compound & system & functional & remark & base-10 logarithm of the uptake rate on W(110) relative to Si$_{3}$N$_{4}$ at 250 °C & base-10 logarithm of the uptake rate on W(110) relative to Si$_{3}$N$_{4}$ at 400 °C & base-10 logarithm of the uptake rate on W(110) relative to Si$_{3}$N$_{4}$ at 550 °C \\
\hline
clean W(110) vs. a-Si$_{3}$N$_{4}$ bearing 4.3 NH$_{2}$/nm² and 4.3 NH/nm² & initial uptake of Si2Cl6 after the inhibitor (dimethylamino)trimethylsilane (100 Pa; a full layer wherever it stays), gas-phase precursor at a pressure of 10 Pa & transition-state theory on rev-vdW-DF2//r²SCAN+rVV10 (no better than guessing on published processes) & this method missed its lab check on sticking probabilities; first steps on ideal surfaces, not a film's selectivity; one patch of a glass that a learned potential made; the slab has a lower form; this approach missed its lab check on selectivity; uptake on W(110) is rough & -9.4 & -6.9 & -5.3 \\